low-density a-InGaZnO$_4$ model with ρ = 4.75 g·cm⁻³, O atom (neighbours Ga at 1.86 Å (which has 4 O), Ga at 1.87 Å (3 O), Ga at 1.94 Å (4 O); 3.0 Å from the defect) at an O vacancy holding two H (charge +1; as H2; the missing O was bonded to 1 Ga and 2 Zn; nearest metals Ga at 1.8 Å, Zn at 2.6 Å, Zn at 2.8 Å, In at 3.1 Å and Ga at 3.7 Å) by HSE06 on r2SCAN geometries (remark: not checked against measurements; a learned potential made the glass; the structure isn't a minimum in HSE06; this form is never the stable one in HSE06) => ¹⁷O a$_{iso}$ -44.7 MHz, smallest-magnitude principal value of the ¹⁷O hyperfine tensor -33.3 MHz, intermediate-magnitude principal value of the ¹⁷O hyperfine tensor -33.7 MHz, principal value of A(¹⁷O) with the largest magnitude -67.3 MHz